DFT results

formula & symmetry & system & method & remark & isotropic hf interaction constant a of ⁶⁹Ga [MHz] & dipolar hyperfine coupling T(⁶⁹Ga) (A∥ = A$_{iso}$ + 2T) [MHz] \\
\hline
wurtzite GaN & P63mc & interstitial W, charge +3, spin 1/2, about Cs symmetry, nucleus: Ga with 4 N at 1.86 to 2.12 Å and 1 Ga at 2.48 Å, 3.29 Å from the atom with the most spin, mean of 2 alike & r2SCAN on HSE06 geometries & the isotropic part lacks core polarization; in a test radical the isotropic part was over 25% off the all-electron value & 93.7 & 3.77 \\